| formula | symmetry | method | mean density of states in a window of roughly ±0.2 eV centred on EF [states/eV per atom] |
|---|---|---|---|
| monoclinic SnPb2BeTe4 | P2/m | vdW-DF-cx | 0.081 |